First-principles data

## V_O in a-In-Ga-Zn-O (In:Ga:Zn = 1:4:1), simulation cell of 174 atoms, sample ID 7
r2SCAN + transition-state theory results
remark: a learned potential made the glass; not checked against measurements
Arrhenius Ea of defect diffusivity D, charge +2, 100–400 °C: 1.55 eV
base-10 logarithm of the diffusivity prefactor D0 in cm²/s in the +2 charge state, 100–400 °C: -2.6

## initially bare W(110), then modified (added F: 10.6 per nm²), recoil ejection of F from the surface, kick along the outward normal to the F atom, which has 2 F-W bonds to the surface and is outermost, 0.85 nm² cell at 0 K
RPBE on r2SCAN geometries results
remark: the same calculation in r2SCAN missed its lab check on differences between elements' cohesive energies
unrelaxed removal energy of neutral F (all atoms fixed): 4.79 eV

## one layer of pseudomorphic Cu on Co(0001)
r2SCAN+rVV10 results
remark: the added element's arrangement is assumed
electron work function: 5.1 eV

## reaction of [Cu(H2O)6]²⁺ with HS⁻ in water to give [Cu(HS)(H2O)4]⁺ and 2 H2O, ligand, in any protonation state: sulfide
r2SCAN-D4/SMD//B3LYP-D4 with no outer waters results
remark: the same calculation in ωB97M-V/SMD missed its lab check; the method's mean absolute error on like measurements is 8.8 log units
log10 of the complex formation constant at 25 °C: 19.1

## gallium nitride, Cr incorporated on the Ga sublattice, charge 0, spin 3/2, about C1 symmetry, nucleus: Ga with 4 N at 1.92 to 1.95 Å, 3.23 Å from the atom with the most spin
hybrid DFT (HSE06) results
remark: the isotropic part lacks core polarization
gallium-69 contact hyperfine constant: 24.8 MHz
dipolar hyperfine coupling T(⁶⁹Ga) (A∥ = A_iso + 2T): 1.27 MHz

## perovskite (SrTiO3)_4 containing 1 Sr-site La and 1 Ti-site Al, lowest-energy ordering found, film strained +1% biaxially in the (001) plane, symmetry P1, pseudocubic axes chosen so that a ≤ b
DFT (PBEsol) results
remark: the same calculation in PBEsol on the r2SCAN+rVV10 structure missed its lab check; for one orientation of the dopants
ion-clamped dielectric constant in the a direction: 5.71
high-frequency relative permittivity ε∞ in the b direction: 5.62
c-axis electronic dielectric constant: 5.71

## cyclo[C(CHCH2)CHCHCHCHCH] adsorbed on Ru(0001) precovered with 2.0 CN per nm², 1.02 nm² surface supercell
rev-vdW-DF2 results
adsorbate net charge from Bader charge analysis: -0.47 e
adsorption-induced work function change: -1.17 eV
highest adsorbate normal-mode frequency (harmonic approximation): 3071 1/cm

## gas-phase silylation Ti(N(CH3)2)3Cp + SiH4 → Ti(N(CH3)2)2(SiH3)Cp + HN(CH3)2
transition-state theory with Eckart tunneling on ωB97M-V//ωB97X-D3(BJ) results
remark: not checked against measurements
log₁₀ reaction probability per collision (100 °C, high-pressure limit): -22.0
log₁₀ reaction probability per collision (200 °C, high-pressure limit): -18.3
log₁₀ reaction probability per collision (300 °C, high-pressure limit): -15.8
log₁₀ reaction probability per collision (400 °C, high-pressure limit): -14.1

## gas-phase dissociation HfCp2F → HfCp2 + F
PBE0-D3(BJ)//ωB97X-D3(BJ) results
remark: not checked against measurements; a ground state's spin is unsure
dissociation energy at 0 K: 6.65 eV

## Pt (111), bare, reaction HfI4 → HfI3* + I*, 1.07 nm² surface unit cell
RPBE//r2SCAN+rVV10 results
remark: not checked against measurements; its electronic state is in doubt
adsorbed-product state energy with respect to the isolated reactants (with annealing of the surface): -1.57 eV

## the hcp Ti(0001) / hcp Ru(0001) junction, the lowest in energy of 3 small samples, listed from the bottom up, matched at 13:16 surface cells, strained by up to 1.1%, each crystal's close-packed rows turned from the last one's by 14°, with about 25% of the atoms exchanged at random between the two interfacial planes
r2SCAN + Landauer transport results
remark: this method missed its lab check on sharp joins of pure metals; the mixing is imposed, and needn't be stable; may not be converged
specific resistance: 1.89 fΩ m²
average reflection probability R for electrons incident from the lower Ti side: 48.9 %
mean reflection coefficient for electrons arriving from the top Ru layer: 80.0 %
specific Landauer conductance (per unit area): 0.3400 ×10¹⁵ S/m²

## polar o-Hf0.5Zr0.5O2 with 3.12% of the cations replaced by Sr and 1.56% of the O sites left vacant as compensation, zero pressure, single Zr16Hf15SrO63 SQS realization, uniform (no nucleation or domain walls) switching via Pbcm with through-plane O displacement past the cations
HSE06 on r2SCAN+rVV10 geometries results
calculated band-gap energy (at the transition state): 5.0 eV

## amorphous In-Ga-Zn-O (In:Ga:Zn = 3:1:2), O atom (bonded to 3 In and 1 Zn; to 2 In and 2 Zn without the defect; 3.19 Å from the defect) at interstitial H (charge -1; as a hydroxyl; nearest metals Zn at 2.4 Å, Zn at 2.4 Å, In at 2.6 Å, In at 2.7 Å and In at 2.9 Å)
LAK on r2SCAN geometries results
remark: such values missed their lab check; a learned potential made the glass; the structure isn't a minimum in HSE06; it may ionize in a larger cell; metals trap two of the electrons, and in HSE06 such forms are almost never as stable as charge +1; includes a lasting rearrangement of the glass
¹⁷O NMR quadrupolar coupling parameter C_Q: 2.05 MHz

## gas-phase dissociative ionization e⁻ + SnMe2F → SnMeF⁺ + CH3 + 2 e⁻
ωB97M-V//ωB97X-D3(BJ) results
remark: not checked against measurements
0 K thermochemical limit for the reaction: 9.99 eV

## amorphous Al2O3 with 7.2 F per nm², ligand transfer F* + SiHCl(CH3)2 → Cl* + SiHF(CH3)2, which hands Cl to a top Al atom (originally bonded to 2 O and 2 F), 1.11 nm² cell
r2SCAN+rVV10 results
remark: one patch of a glass that a learned potential made; the surface is metastable, as it has a lower form
new chlorine–aluminum bond length in the product: 2.08 Å

## the reaction Ir(cod)(Cp)* → Ir(cyclo[CCHCHCHCH])(cod)* + H* on Ir(211), cod: 1,5-cyclooctadiene
optB88-vdW//rev-vdW-DF2 results
remark: this method puts whole depositions too far uphill
ΔE_rxn (species adsorbed separately): -3.01 eV

## AlN (F-43m), Zr on Al's site at the intrinsic stacking fault on (111), charge +1, relative to its site in the bulk on the polar fault's lower-energy side
PBEsol on rescaled r2SCAN geometries (VASP) results
remark: not checked against measurements; uncertain by about 0.02 eV from the potential step across the fault
site energy at 0.3 Å from the fault center toward the cation face (hexagonal stacking): 0.198 eV
site energy E_site in hexagonal (ABA) stacking at a distance of 2.2 Å from the central plane of the fault in the anion-face direction: 0.478 eV
E_seg (cubic stacking, 2.8 Å from the fault midplane toward the cation face): -0.047 eV

## InGaZnO4 with an amorphous structure, O atom (neighbours Ga at 1.86 Å (which has 4 O), Zn at 1.91 Å (4 O), Zn at 2.10 Å (5 O), Ga at 2.29 Å (5 O); 2.37 Å from the defect) at an O vacancy (charge +2; the missing O was bonded to 2 In, 1 Ga and 1 Zn; nearest metals Ga at 2.2 Å, Zn at 2.4 Å, In at 2.4 Å, In at 3.0 Å and Zn at 3.4 Å), broadened by 1 eV, energy scale aligned to the experimental peak of ZnO
r2SCAN with half a core hole results
remark: not checked against measurements; a learned potential made the glass
O K-edge XAS peak cross-section (1st of 4 peaks): 1.25 Mb
cross section at the 2nd of 4 maxima in the O K-edge NEXAFS: 0.73 Mb
O K-edge XAS peak height (absolute cross section, 3rd of 4 peaks): 0.83 Mb
O K-edge NEXAFS peak height (absolute cross section, 4th of 4 peaks): 0.53 Mb

## hydroxylated m-HfO2(-111) with terminal and bridging OH coverages of 2.3 and 2.3 nm⁻², N atom (bonded to 2 H and N, and to Hf of the surface; donating an H bond to O) of intact adsorbed N2H4, surface coverage 0.76 nm⁻²
r2SCAN ΔSCF on r2SCAN+rVV10 geometries results
remark: not checked against measurements
N 1s binding energy minus that of N bonded to 2 H and N in gaseous N2H4: -0.33 eV
initial-state contribution to the N 1s core-level shift relative to N bonded to 2 H and N in gas-phase N2H4: 1.55 eV
ΔBE_final-state(N 1s) vs. N bonded to 2 H and N in N2H4(g): -1.88 eV

## adsorbate-free Si(001)-(2×1), reaction H2O(g) → OH* + H* (dissociative adsorption) at neighbouring atoms of two dimers in one row (bare Ge and bare Ge), surface cell area 2.36 nm²
RPBE//r2SCAN+rVV10 results
remark: not checked against measurements; the adsorbed state is at another site
reactant adsorption energy (negative if bound): -0.43 eV

## dissociative electron ionisation of an isolated CoFCl molecule into CoCl⁺, atomic fluorine and 2 outgoing electrons
r2SCAN-D4//ωB97X-D3(BJ) results
remark: not checked against measurements
0 K thermochemical limit for the reaction: 13.76 eV

## single gas-phase pair of neutral K and Nb atoms, energies in the center-of-mass system, classical scattering by the repulsive branch of the lowest state identified
scalar-relativistic MP2 results
remark: not checked against measurements; less sure, as one determinant describes the pair poorly
momentum-transfer cross section at 100 eV: 4.15 Å²
momentum-transfer cross section at 300 eV: 2.49 Å²
momentum-transfer cross section at 1000 eV: 1.28 Å²
momentum-transfer cross section at 3000 eV: 0.615 Å²

## ion-pair production in the gas phase (e + SiFBr → SiF⁺ + Br⁻ + e)
r2SCAN-D4//ωB97X-D3(BJ) results
remark: not checked against measurements
0 K thermochemical limit for the reaction: 8.21 eV

## sinoite (disilicon dinitride oxide), La incorporated on the Si sublattice
r2SCAN with HSE06 band edges results
remark: the carriers may be the host's own; less sure for a partly filled d or f shell; a charge may not be stable; the host's gap may be too narrow; this method missed its lab check
trap level Et − Ev (-/2-): 6.21 eV
trap depth Ec − Et (-/2-): 0.40 eV

## amorphous-phase Ga2O3, one H2O molecule, lowest-energy interstitial site of one cell, centre 2.24 Å from the nearest pristine host atom, shortest contact with the host H···O 1.68 Å
r2SCAN+rVV10 results
remark: not checked against measurements; a learned potential made the glass; for the intact gas, which may also react with the glass
binding energy of the dissolved species in the host (free gas as zero, negative if bound): -0.45 eV
vibrational zero-point contribution to the solution energy E_sol: 0.12 eV

## the gas-phase reaction MoOCl4 + cyclo[OSiH2OSiH2OSiH2OSiH2] → MoO(OSiH2OSiH2OSiH2OSiH2Cl)Cl3, second reactant: a molecular model of a siloxane ring of four Si; surface modeled: silica
PBE0-D3(BJ)//ωB97X-D3(BJ) results
remark: not checked against measurements
ΔH‡(298 K) relative to separated reactants on the singlet surface: 55.8 kJ mol⁻¹

## In2O3 with an amorphous structure, O atom (bonded to 3 In; 3.38 Å from the defect) at interstitial H (charge -1; as a hydroxyl; nearest metals In at 2.6 Å, In at 2.7 Å, In at 3.0 Å, In at 3.1 Å and In at 3.2 Å)
DFT (r2SCAN) results
remark: such values missed their lab check; a learned potential made the glass; it may ionize in a larger cell; metals trap two of the electrons, and in HSE06 such forms are almost never as stable as charge +1; includes a lasting rearrangement of the glass
¹⁷O NMR quadrupolar coupling parameter C_Q: 5.23 MHz
asymmetry parameter η of the electric field gradient tensor: 0.48

## gas-phase ion-pair formation e⁻ + MoMeCl3 → MoMeCl2⁺ + Cl⁻ + e⁻
B2GP-PLYP-D3(BJ)//ωB97X-D3(BJ) results
remark: not checked against measurements
0 K thermochemical limit for the reaction: 8.62 eV

## dehydrated amorphous SiO2 with 1.4 free OH groups per nm² and strained, exposed Si atoms, reaction MoOCl4 → MoOCl3* + Cl*, A = 1.45 nm², P = 10 Pa
transition-state theory on r2SCAN+rVV10 results
remark: this method missed its lab check on sticking probabilities; a higher saddle may lie on the way; an upper limit; no saddle was found; one patch of a glass that a learned potential made; the slab has a lower form
log10 of the net turnover frequency in s⁻¹ at 150 °C, neglecting competing reactions: 4.2
log10 of the net turnover frequency in s⁻¹ at 250 °C, neglecting competing reactions: 4.2
log10 of the net turnover frequency in s⁻¹ at 350 °C, neglecting competing reactions: 4.1
log10 of the net turnover frequency in s⁻¹ at 450 °C, neglecting competing reactions: 4.1

## titanium aluminum carbide Ti2AlC (P6_3/mmc, #194), O bound to the Ti vacancy
PBEsol on rescaled r2SCAN geometries results
remark: not checked against measurements; the lone vacancy reconstructs, with one Al atom moved from its own site to a site of Ti
log10 of the vacancy-to-host-atom ratio at which half of the oxygen is trapped at 100 °C: -8.8
log10 of the vacancy-to-host-atom ratio at which half of the oxygen is trapped at 400 °C: -5.2
log10 of the vacancy-to-host-atom ratio at which half of the oxygen is trapped at 800 °C: -3.5

## polar o-ZrO2 with 3.12% of the cations replaced by Ni and 1.56% of the O sites left vacant as compensation, zero pressure, single Zr31NiO63 SQS realization, uniform (no nucleation or domain walls) switching via Pbcm with through-plane O displacement past the cations
DFT (r2SCAN) results
remark: not checked against measurements
transition-state energy for polarization switching, relative to the initial polar state: 141.7 meV per formula unit
ΔE(reversed − initial), same dopant site occupancy: 0.0 meV per formula unit
spontaneous polarization Ps (half the switched charge along c): 67.7 μC/cm²

## NaCl-type GaN with Sc substituting 58.3% of the cations, 0 GPa, Sc28Ga20N48 quasirandom supercell, single configuration
DFT-LDA results
lattice parameter a: 4.339 Å